Calculated properties

r2SCAN meta-GGA predicts that tetragonal NbAl3 (I4/mmm, #139) (D022 structure, in biaxial tension in (110), equal strains in the plane, free along its normal) has a dilatation (V − V0)/V0 at ε_biaxial = 12% of 22.7 %. r2SCAN+rVV10 predicts that the etch step (*NH)2(*O)SiF + HCl(g) → (*NH)(*O)SiClF + *NH2 (HCl breaking the Si-N back bond) on amorphous Si2N2O with 1.7 NH2, 3.4 OH and 3.4 NH per nm² (at the Si that starts bonded to F at 1.59, O at 1.64, N at 1.69 and N at 1.71 Å, whose 1.71 Å bond breaks, 1.18 nm² cell) (remark: not checked against measurements; a proton is already shared or passed in the adsorbed state; one patch of a glass that a learned potential made; one site of one small amorphous model; the surface is metastable, as it has a lower form) has an E_ads of the reactant (negative if bound) of -0.92 eV. PBEsol on HSE06 geometries predicts that the complex formed by a vacancy on the Al sublattice and an Y dopant on an Al site in AlN (charge 0, spin 3/2, about Cs symmetry, nucleus: Al with 4 N at 1.87 to 1.89 Å, 1.89 Å from the atom with the most spin, mean of 2 alike) (remark: the isotropic part lacks core polarization) has a ²⁷Al isotropic hyperfine coupling constant of -6.92 MHz and a b(²⁷Al) = (A∥ − A_iso)/2 of 0.39 MHz. r2SCAN+rVV10 predicts that the reaction N-H* + In(NMe2)3 → N-In(NMe2)2* + HNMe2 (first ligand exchange) on β-Si3N4(0001) surface with 6.0 NH2/nm² and 6.0 NH/nm² (1.50 nm² cell) (remark: not checked against measurements) has an E_ads before reaction (negative = bound) of -1.47 eV, an E(separated products) − E(separated reactants) of -1.23 eV, a ΔE from infinitely separated reactants to infinitely separated products for the best of the sites tested of -1.54 eV, a reaction energy from isolated reactants to adsorbed products (before desorption) of -1.80 eV and an energy required to desorb the gaseous product of 0.57 eV. DFT (PBEsol) predicts that a 4-atom Co cluster on θ-TaN(0001) with a full layer of NH in the sites of the next N (unreacted with the surface) (remark: the same calculation in r2SCAN+rVV10 missed its lab check; rests on an intact structure that is metastable against reacting with the surface; an idealized termination) has an energy of the heaped or upright form relative to the flat-lying form of -0.02 eV. DFT-LDA gives a bilayer of GaSe-type GaInSe2 (Se-In-Ga-Se from the bottom) on ZrSe2 sliding from AbC AbbA to AbC BccB stacking (sites lettered from the bottom, anions in capitals, strained to a common lattice) (remark: not checked against measurements) a lattice constant a of 3.766 angstrom, a change in the electrostatic potential step (top vacuum minus bottom vacuum) of -67.2 mV, a switchable out-of-plane polarization P_2D (half the absolute change in dipole per area) of 0.298 pC/m, an energy barrier to sliding out of AbC AbbA stacking of 28.14 meV per unit cell, an area-normalized sliding barrier for sliding away from AbC AbbA stacking of 2.291 meV Å⁻² and a sliding energy barrier per cell from AbC BccB stacking of 4.95 meV per unit cell. RPBE predicts that the complex formed by the O interstitial and substitutional S in Ge (at the measured lattice, charge +1, Cs symmetry, local vibrational mode: the 3rd highest of 3) (remark: the cell may be too small) has a harmonic mode frequency ω (64-site supercell, Brillouin zone sampled at one point) of 301 cm⁻¹. r2SCAN ΔSCF on r2SCAN+rVV10 geometries gives a Si atom (in C3H9Si; bonded to 3 C, and to N of the surface) of the adsorbed product of the step SiMe3(NHSiMe3) → SiMe3* + NHSiMe3* on pristine TiN(100) (coverage 0.86 per nm²) (remark: its lab check passed, but had no case like this; the program warned about the relaxation's electronic state; the product may have lower forms; the hole is probably overscreened in this small cell) a Si 2p3/2 binding energy (referenced to the Fermi level, calibrated to one measured line) of 101.72 eV. LAK on r2SCAN geometries predicts that an O atom (bonded to 1 In and 2 Ga; 3.48 Å from the defect) at an O vacancy (charge +2; the missing O was bonded to 2 Ga and 1 Zn; nearest metals Ga at 1.7 Å, Ga at 2.3 Å, Zn at 2.5 Å, Ga at 3.4 Å and Zn at 3.7 Å) in amorphous 2:3:1 indium-gallium-zinc oxide (remark: such values missed their lab check; a learned potential made the glass; includes a lasting rearrangement of the glass) has a ¹⁷O quadrupolar coupling constant C_Q of -3.85 MHz. HSE06 hybrid DFT predicts that a W dopant on an In site in cubic ordered In0.25Al0.75As (P-43m, #215) (an ordered alloy, with the pure elements as reservoirs) (remark: a hybrid suits this metal reservoir poorly; not checked against measurements) has a midgap formation energy of 3.53 eV, a stable charge state q at midgap EF of 1 e, a formation energy (charge +1, Fermi level at VBM) of 2.46 eV, a formation energy (charge 0, Fermi level at VBM) of 3.70 eV and a formation energy (charge -1, Fermi level at VBM) of 5.44 eV. RPBE ΔSCF on r2SCAN+rVV10 geometries predicts that a Co atom (in C11H10Co2O5; bonded to 4 C, and to 3 Cu of the surface) of the adsorbed product of the step CCTBA → CO* + C11H10Co2O5* (CCTBA dissociates at its Co-C bond) on bare Cu(111) (coverage 1.14 per nm²) (remark: not checked against measurements; the product may have lower forms; less sure for a transition metal in a compound) has a core-level Co 2p3/2 binding-energy shift (relative to Co bonded to 5 C and Co in gaseous CCTBA, after adding the adsorbate-free surface's work function) of -2.81 eV. CCSD(T)//ωB97X-D3(BJ) predicts that the oxidative addition reaction PtCl2(CO)2 + PH3 → PtH(PH2)Cl2(CO)2 in the gas phase (remark: the same calculation in ωB97M-V missed its lab check on transition metals' reaction enthalpies) has a ΔrH(298 K) of 66.0 kJ/mol.